First-principles data

Compound  Case  Method  Remark  Result
the gas-phase protolysis SiHCl3 + HCOOH → SiHCl2OCHO + HCl  -  PW6B95-D3(BJ)//ωB97X-D3(BJ)  the same calculation in ωB97M-V missed its lab check on activation energies  singlet TS enthalpy relative to isolated reactants (T = 298 K) 62.8 kJ mol⁻¹
single gas-phase pair of neutral Mg and Bi atoms  zero of energy at infinitely separated atoms, lowest electronic state obtained  scalar-relativistic PBE0  not checked against measurements; lacks spin-orbit coupling, which matters here  potential energy of interaction with the atoms 1 Å apart 131.8 eV; potential energy of interaction with the atoms 1.1 Å apart 85.95 eV; potential energy of interaction with the atoms 1.2 Å apart 57.40 eV; potential energy of interaction with the atoms 1.3 Å apart 39.22 eV; potential energy of interaction with the atoms 1.4 Å apart 27.30 eV; potential energy of interaction with the atoms 1.5 Å apart 19.09 eV
Nb(110) with 0.8 Cl per nm² on its terrace  etch step *NbCl3 + *Cl → NbCl4(g) (the Nb is an adatom, and takes Cl from the terrace), 1.23 nm² cell  RPBE//r2SCAN+rVV10  not checked against measurements  surface reaction energy before product desorption 0.33 eV; reaction energy to the adsorbed product in its lowest form found 0.21 eV
interstitial H near the interfaces of the HfO₂/SiO₂/Si(001) structure  1.0 Å into Si from interface 1, upper Si(001)/SiO₂ interface, 2 Si bonds at q = +1, 1 Si bonds at q = -1  HSE06  one site in one model; shallow levels aren't counted; probably a metastable form; its depth differs with its charge  energetically favored charge state with E_F at the VBM of silicon 1 e; thermodynamically stable charge state for E_F at the Si CBM -1 e
an O vacancy near the interface of monoclinic ZrO2(001) on amorphous SiO2  0.2 Å into the monoclinic ZrO2 from interface 1, total charge +1, reaction: H in the O vacancy → the vacancy + H on a nearby anion  HISS  one path at one site in one model; a route with other bond changes is lower; not checked against measurements  E_a (forward) 2.67 eV; E_a,rev 0.72 eV
one Ru atom on free-standing pristine monolayer 1T-PtS2  -  HSE06+rVV10 on r2SCAN+rVV10 geometries  not checked against measurements; may not be converged; a trap on the path costs more to leave; assumes that the spin changes freely  through-plane migration barrier across the sheet from the landing site 1.65 eV
the reaction PhEt* + O* → cyclo[C(CHCH3)CHCHCHCHCH]* + OH* on Ru(10-11)  PhEt: ethylbenzene  r2SCAN+rVV10//rev-vdW-DF2  the same calculation in rev-vdW-DF2 missed its lab check  E_act vs. separately adsorbed reactants 1.34 eV
clean W(110) surface  reaction Mo(C6H6)2 → C12H11Mo* + H* (by C-H scission) at a full inhibitor layer of acetic acid (bound by AcOH → C2H3O2* + ½ H2; 7.4 per nm²), less one molecule per cell,, A = 1.48 nm², P = 10 Pa  transition-state theory on rev-vdW-DF2//r2SCAN+rVV10  not checked against measurements; a higher saddle may lie on the way; a lower path may exist; a product has no bond to the surface, and might desorb; a spectator ligand has slipped on or left its metal; a structure isn't fully relaxed; with estimated vibrations  log10(r_net / s⁻¹) per site at 150 °C, competing reactions neglected -47.8; log10(r_net / s⁻¹) per site at 250 °C, competing reactions neglected -38.8; log10(r_net / s⁻¹) per site at 350 °C, competing reactions neglected -32.6